Calculated properties

1. melt-quenched amorphous InGaZnO4 (quench rate 3 K/ps), O atom (bonded to 3 Ga; 3.94 Å from the defect) at interstitial H (charge +1; as a hydroxyl; nearest metals Ga at 2.3 Å, Zn at 2.4 Å, Zn at 2.5 Å, Ga at 2.6 Å and Zn at 3.2 Å): r²SCAN (remark: such values missed their lab check; a learned potential made the glass) quadrupole coupling C_Q of ¹⁷O 5.13 MHz, field-gradient asymmetry η 0.24